First-principles data

At the r²SCAN ΔSCF on r²SCAN+rVV10 geometries level, a Mo atom (bonded to 6 F, and to O of the surface) of intact adsorbed MoF6 on fluorinated wurtzite ZnO(10$\bar{1}$0) with 11.9 F per nm² (surface coverage 0.75 nm⁻²) (remark: not checked against measurements; the surface is metastable, as it has a lower form; partly dissociated, with a bond stretched by over 18%; at best metastable, as a reacted form is lower; a bond of the surface opens; less sure for a transition metal in a compound) shows a Mo 3d5/2 BE shift, initial-state part (reference: Mo bonded to 6 F in gas-phase MoF$_6$) of -0.62 eV.